First-principles data

initially bare Pt(111), after adsorbing 15.0 Cl per nm², 0.80 nm² cell | r2SCAN+rVV10 (remark: a rebuilt layer, which a real surface needn't reach; from a provisional projection; r2SCAN+rVV10's magnetism here may be an artefact) | average Cl-Pt ICOHP for added Cl bonded to 2 Pt (at least one of them more than 0.6 Å above the Cl) -2.61 eV | avg. Cl-Pt ICOBI bond order (added Cl bonded to 2 Pt, ≥1 of them over 0.6 Å above it) 0.38